Calculated properties

| compound | symmetry | case | theory | remark | result |
|---|---|---|---|---|---|
| CH2-bridged OSG (SiCOH) with CH2 at 25% of the bridging sites (modeled as Si32C16O48H32) | - | one H2 molecule, at one cell's bottleneck, in a ring of 8 Si, 2 C and 6 O atoms, centred 2.17 Å from the nearest atom of the undisturbed glass, closest contact H to H 2.06 Å | r²SCAN+rVV10 | the glass is a bond-switching model | distance covered in the barrier-crossing hop 5.7 angstrom; maximum net host-atom displacement Δr_max for the jump 0.0 angstrom; activation energy for that single hop out of the shallower well (coarser computational settings) 0.40 eV; E_m of that single hop from its lower-energy site (coarser settings) 0.45 eV |
| (2×1)-reconstructed Si(100) surface with each dimer atom capped by one H | - | C atom (in C5H12CuNO; bonded to 2 H, N and C) of the adsorbed product of the step Si-H* + Cu(dmap)2 → Si-Cu(dmap)* + Hdmap (dmap = 1-dimethylamino-2-propoxo), coverage 0.85 per nm² | r²SCAN ΔSCF on r²SCAN+rVV10 geometries | not checked against measurements; the product may have lower forms | C 1s binding energy shift relative to C bonded to 4 H in gas-phase CH4 -0.49 eV; initial-state contribution to the carbon 1s chemical shift from carbon with 4 bonded hydrogen neighbours in CH4 vapour 1.94 eV; screening contribution to the C 1s binding energy shift with respect to C bound to 4 H atoms in gaseous CH4 -2.43 eV |
| MgZn3Se4 | No. 215 | aluminum interstitial (Al_i), an ordered alloy | r²SCAN with HSE06 band edges | a lower state may be missing; the guest may have taken a host atom's site | E_ZPL (electron capture, initial charge +2) 1.33 eV; lattice relaxation energy for electron capture by the +2 charge state 0.53 eV; average phonon energy ⟨ħω⟩ for electron trapping at a defect of charge +2 27 meV; lower bound on the HR factor for electron capture at charge +2 19.7; classical CC-diagram barrier to nonradiative electron trapping by a defect of charge +2 0.30 eV; emission FWHM at 300 K for electron capture in charge state +2 0.41 eV |
| θ-Al2O3 | C2/m | F on O's site next to Hf on Al's site, charge -1, spin 1/2, on the O site with 3 Al at a mean 1.83 Å and the Al site with 6 O at a mean 1.93 Å, about C1 symmetry, nucleus: O with 3 Al at 1.79 to 2.03 Å and 1 Hf at 2.19 Å, 2.19 Å from the atom with the most spin | HSE06 hybrid DFT | - | oxygen-17 hyperfine interaction tensor eigenvalue closest to zero -9.36 MHz; ¹⁷O principal hyperfine coupling constant (middle by magnitude) -9.95 MHz; oxygen-17 hyperfine interaction tensor eigenvalue farthest from zero -30.0 MHz; core correction A_1c to the ¹⁷O Fermi-contact hyperfine coupling 4.36 MHz |